| Crystal | Symmetry | Case | Method | Result |
|---|---|---|---|---|
| GaAlBAs3(100) | Imm2, no. 44 | 7.5 Å thick film | r²SCAN+D3(BJ) | surface energy 0.9 J/m² |
| Ge3Si | R-3 | - | r2SCAN meta-GGA | lattice constant a 9.711 Å; lattice constant c 5.979 Å |